Calculations on the band of the Si-O stretch of O bonded to Hf and Si (mixed with the Hf-O stretch of O bonded to Hf and Si; one mode per cell) at the reacting site after the step O-H* + HfCl4 → O-HfCl3* + HCl on α-cristobalite SiO2(101) with 4.9 single silanols per nm² (1.6 nm² cell) with r²SCAN+rVV10 (remark: the product may have lower forms) yield a mean length of the stretching bonds of 1.620 Å, a Cartesian force constant between the bond's two atoms (along the bond) of 23.5 eV/Å² and a share of the named motion in the band of 53 %.

Calculations on the band of the Si-H stretch of SiH bonded to three Si (one mode per cell) at the reacting site after the step GeH4(g) → GeH3* + H* (at two neighbouring top atoms (bare Si and bare Si)) on H-terminated Si(111) (apart from the reaction site) (1.2 nm² supercell) with rev-vdW-DF2 (remark: the product may have lower forms) yield a mean length of the stretching bonds of 1.508 Å.